Calculations on the vacancy-silicon pair (V_N–Si_B) in c-BN (charge +1, spin 1/2, about Cs symmetry, nucleus: B with 3 N at 1.52 to 1.55 Å, with the most spin, mean of 2 alike) with hybrid DFT (HSE06) (remark: in a test radical the isotropic part was over 25% off the all-electron value) yield a boron-11 hyperfine tensor eigenvalue closest to zero of 97.6 MHz, an intermediate-magnitude principal value of the ¹¹B hyperfine tensor of 99.7 MHz, a largest-magnitude principal value of the ¹¹B hyperfine tensor of 161 MHz and a part of the ¹¹B hyperfine constant a_iso due to core-electron spin polarization of -25.5 MHz.